Simulation summary

ScHfZr₂N₄ in No. 10, neutral scandium vacancy, 32-atom supercell, referenced to the pure elements / r²SCAN+SOC (remark: doubtful: it includes the strain energy of another functional's geometry) / defect formation energy 3.64 eV
In₅Al in No. 69, neutral aluminum antisite on the indium site (10-fold site), supercell size: 24 atoms, chemical potential limit: In-rich / HSE06 (remark: doubtful: it includes the strain energy of another functional's geometry) / defect formation energy -0.30 eV
B₂NP in No. 115, neutral boron antisite on the phosphorus site, 64-atom supercell, referenced to the pure elements / r2SCAN / defect formation energy 1.11 eV
MgCdZnS₃ in No. 8, neutral cadmium vacancy, 36-atom supercell, referenced to the pure elements / r2SCAN / defect formation energy 4.69 eV
HgZn₂S₃ in No. 146, neutral mercury vacancy (site 2 of 2), 24-atom supercell, referenced to the pure elements / PET-OMat-S (machine-learned potential) / defect formation energy 2.53 eV
In₈Te₄Se₃S in No. 156, neutral selenium antisite on the tellurium site (site 4 of 4), 48-atom supercell, referenced to the pure elements / r²SCAN+D3(BJ) (remark: doubtful: it includes the strain energy of another functional's geometry) / defect formation energy -0.39 eV
TiAl₇ in No. 12, neutral aluminum vacancy (site 4 of 4), supercell size: 32 atoms, chemical potential limit: Al-rich / SevenNet-l3i5 (machine-learned potential) / defect formation energy 1.22 eV
NaSrAs in No. 216, neutral lithium interstitial defect, 24-atom supercell, referenced to the pure elements / AM05 (remark: doubtful: it includes the strain energy of another functional's geometry) / defect formation energy 0.76 eV
Ga₆NP₅ in No. 156, neutral phosphorus vacancy (site 5 of 5), 48-atom supercell, referenced to the pure elements / r2SCAN / defect formation energy 3.35 eV
Ba₃In₃Ga₂ in No. 194, neutral indium antisite on the gallium site, 32-atom supercell, referenced to the pure elements / PBEsol / defect formation energy -0.06 eV
Ca₂Ru₂O₇ in No. 74, neutral ruthenium vacancy (site 1 of 2), 44-atom supercell, referenced to the pure elements / PET-OMat-S (machine-learned potential) / defect formation energy 6.77 eV
Ti8Ru3Pd in P4/mmm, neutral Ti-on-Ru antisite (site 2 of 2), 48-atom cell, from the pure elements / r2SCAN / defect formation energy 2.26 eV
TiRuRhZn in No. 99, neutral zinc antisite on the ruthenium site, 32-atom supercell, referenced to the pure elements / r2SCAN / defect formation energy 0.06 eV
In₃GaAl₂P₆ in No. 8, neutral phosphorus vacancy (site 2 of 6), 36-atom supercell, referenced to the pure elements / r2SCAN / defect formation energy 3.53 eV
Ga₃Al₃NAs₅ in No. 6, neutral arsenic vacancy (site 4 of 5), 24-atom supercell, referenced to the pure elements / PBEsol / defect formation energy 2.55 eV
Mo₅Ag in No. 12, neutral molybdenum vacancy (site 2 of 3), supercell size: 36 atoms, chemical potential limit: Ag-rich / PET-OMat-S (machine-learned potential) / defect formation energy 2.69 eV